Calculated properties

HSE gives CaO$_5$Si$_2$ (C2/c, no. 15) (in the CaGe$_2$O$_5$ lattice) an average nearest-neighbor distance of 1.784 angstrom and an average first-shell bond length around the Si site of 1.789 angstrom.
r²SCAN gives PSb$_2$Sr$_3$ (P-62m, no. 189) (in the Ba$_3$Sb$_2$P lattice) an average nearest-neighbor distance of 3.062 angstrom and a mean Sr-site bond distance (CN = 6) of 3.475 angstrom.
GGA-PBEsol gives Ni7Ag2 (P-62m) (on the lattice of Ni7Cu2) an average nearest-neighbor distance of 2.337 angstrom and a mean Ag-site bond distance (CN = 11) of 2.478 angstrom.
HSE predicts that O$_{10}$Sr$_4$Ti$_3$ (I4/mmm, no. 139) (+3% [110]/[001] shear strain) has an average nearest-neighbor distance of 2.096 angstrom, a minimum first-shell distance around Ti of 1.932 angstrom and a first-shell Ti bond distance (max.) of 1.987 angstrom.
r²SCAN predicts that Co$_6$NiTi$_5$ (Immm, no. 71) (+0.75% [010]/[100] shear strain) has an average nearest-neighbor distance of 2.452 angstrom, a minimum first-shell distance around Co of 2.412 angstrom and a first-shell Co bond distance (max.) of 2.914 angstrom.
r2SCAN+rVV10 predicts that TaSn2PtS8 (P3m1) (on the lattice of TaSn2PtSe8) has an average nearest-neighbor distance of 2.541 angstrom and a mean S-site bond distance (CN = 3) of 2.541 angstrom.
r²SCAN gives As$_4$Si$_3$ (P-43m, no. 215) (uniaxially strained by -4.5% along [111], zero transverse strain) an average nearest-neighbor distance of 2.350 angstrom, a minimum first-shell distance around As of 2.343 angstrom and a first-shell As bond distance (max.) of 2.392 angstrom.
HSE gives AlHf$_2$NbO$_8$ (I-4m2, no. 119) (-2.4% biaxial (001) strain at constant perpendicular cell length) an average nearest-neighbor distance of 1.813 angstrom, a minimum first-shell distance around O of 1.740 angstrom and a first-shell O bond distance (max.) of 1.796 angstrom.
r²SCAN gives Al$_2$La$_4$O (I4/mmm, no. 139) (+2.4% [110]/[001] shear strain) an average nearest-neighbor distance of 2.808 angstrom, a minimum first-shell distance around Al of 3.194 angstrom and a first-shell Al bond distance (max.) of 3.563 angstrom.
r²SCAN predicts that BTa$_2$ (I4/mcm, no. 140) (uniaxially strained by +3% along [100], zero transverse strain) has an average nearest-neighbor distance of 2.473 angstrom, a minimum first-shell distance around Ta of 2.491 angstrom and a first-shell Ta bond distance (max.) of 3.148 angstrom.
r²SCAN predicts that Ba$_3$Pd$_4$SrTe$_4$ (C2, no. 5) (+1.5% biaxial (010) strain at constant perpendicular cell length) has an average nearest-neighbor distance of 2.990 angstrom, a minimum first-shell distance around Te of 2.704 angstrom and a first-shell Te bond distance (max.) of 2.749 angstrom.
r²SCAN gives Hf$_2$O$_8$TiV (C222, no. 21) (in the TiHf$_2$NbO$_8$ lattice) an average nearest-neighbor distance of 1.996 angstrom and a mean V-site bond distance (CN = 6) of 1.990 angstrom.
r²SCAN gives Co$_2$Mg$_3$Y$_2$ (C2/m, no. 12) (+4.5% biaxial (010) strain at constant perpendicular cell length) an average nearest-neighbor distance of 2.657 angstrom, a minimum first-shell distance around Y of 2.908 angstrom and a first-shell Y bond distance (max.) of 3.916 angstrom.
r²SCAN gives a sheet of TaSSe an average nearest-neighbor distance of 2.515 angstrom, a thickness between the outermost atoms of 3.203 angstrom, a unit cell dimension a of 3.405 angstrom and a mean Ta-site bond distance (CN = 6) of 2.537 angstrom.
r²SCAN gives CLaRe$_2$Si$_2$Y (Cm, no. 8) (in the LaYFe$_2$CSi$_2$ lattice) an average nearest-neighbor distance of 2.263 angstrom and an average first-shell bond length around the Re site of 1.917 angstrom.
r²SCAN gives Cu$_2$Se$_2$SnTe$_2$Zn (C2, no. 5) (uniaxially strained by +2.25% along [001], zero transverse strain) an average nearest-neighbor distance of 2.507 angstrom, a minimum first-shell distance around Se of 2.437 angstrom and a first-shell Se bond distance (max.) of 2.627 angstrom.
HSE06+D3 gives C14H4S12 (P-1) (+3% uniaxial strain along [010], other dimensions held) an average nearest-neighbor distance of 1.432 angstrom, a minimum first-shell distance around C of 1.084 angstrom and a first-shell C bond distance (max.) of 1.349 angstrom.
r²SCAN predicts that CuSn2Te3 (Immm) (+3.6% uniaxial strain along [100], other dimensions held) has an average nearest-neighbor distance of 2.990 angstrom, a minimum first-shell distance around Sn of 3.107 angstrom and a first-shell Sn bond distance (max.) of 3.167 angstrom.
r²SCAN gives In$_2$Li$_2$P$_2$Sr (R-3m, no. 166) (in the Na$_2$Li$_2$SrP$_2$ lattice) an average nearest-neighbor distance of 2.752 angstrom and a mean In-site bond distance (CN = 11) of 3.113 angstrom.
GGA-PBEsol gives CrCu$_2$GaO$_4$ (P-3m1, no. 164) (UUD spin structure) an average nearest-neighbor distance of 1.873 angstrom.
r²SCAN predicts that Cu$_3$PSe$_4$ (Pmn2$_1$, no. 31) (uniaxially strained by +3% along [100], zero transverse strain) has an average nearest-neighbor distance of 2.331 angstrom, a minimum first-shell distance around P of 2.273 angstrom and a first-shell P bond distance (max.) of 2.301 angstrom.
r²SCAN gives Cd$_2$InSc$_3$ (P4/mmm, no. 123) (+2.4% biaxial (100) strain at constant perpendicular cell length) an average nearest-neighbor distance of 3.101 angstrom, a minimum first-shell distance around Cd of 3.083 angstrom and a first-shell Cd bond distance (max.) of 3.113 angstrom.
r²SCAN predicts that AsCaCuF (P4/nmm, no. 129) (in the SrCuAsF lattice) has an average nearest-neighbor distance of 2.439 angstrom and a mean Ca-site bond distance (CN = 4) of 2.418 angstrom.
GGA-PBEsol gives AlCuFe (P4/nmm, no. 129) (spin spiral with a rotation angle of 90°) an average nearest-neighbor distance of 2.473 angstrom.
GGA-PBEsol predicts that Fe6PtPdAg2 (P4mm) (on the lattice of Fe6PtPdNi2) has an average nearest-neighbor distance of 2.503 angstrom and a mean Ag-site bond distance (CN = 12) of 2.631 angstrom.
r²SCAN gives anosovite-type N$_5$Ta$_3$ (+1% biaxial (100) strain at constant perpendicular cell length) an average nearest-neighbor distance of 2.008 angstrom, a minimum first-shell distance around N of 1.963 angstrom and a first-shell N bond distance (max.) of 2.283 angstrom.
r²SCAN gives BaMg6Cu2Au2 (Amm2) (on the lattice of BaMg6Ag2Au2) an average nearest-neighbor distance of 2.833 angstrom and a mean Cu-site bond distance (CN = 8) of 2.814 angstrom.
r²SCAN predicts that CuIn$_4$Ni$_2$ (R-3m, no. 166) (in the Ni$_2$AuIn$_4$ lattice) has an average nearest-neighbor distance of 2.604 angstrom and a mean Cu-site bond distance (CN = 8) of 2.730 angstrom.
r²SCAN predicts that Hf$_3$O$_9$Pb$_2$Sn (Cmmm, no. 65) (in the Pb$_2$SnTi$_3$O$_9$ lattice) has an average nearest-neighbor distance of 2.109 angstrom and a mean Hf-site bond distance (CN = 6) of 1.968 angstrom.
r²SCAN predicts that Ir$_3$Ni$_2$Pd$_2$ (R3m, no. 160) (in the Pd$_2$Co$_3$Ni$_2$ lattice) has an average nearest-neighbor distance of 2.488 angstrom and a mean Ir-site bond distance (CN = 12) of 2.581 angstrom.
r2SCAN+D3(BJ) gives In$_2$S$_3$Sb$_2$Te$_3$ (P2/m, no. 10) (+2.4% [100]/[010] shear strain) an average nearest-neighbor distance of 2.706 angstrom, a minimum first-shell distance around S of 2.528 angstrom and a first-shell S bond distance (max.) of 3.111 angstrom.
r²SCAN predicts that Al$_2$Be$_8$CoIr (P-4m2, no. 115) (uniaxially strained by +1% along [100], zero transverse strain) has an average nearest-neighbor distance of 2.237 angstrom, a minimum first-shell distance around Al of 2.461 angstrom and a first-shell Al bond distance (max.) of 2.654 angstrom.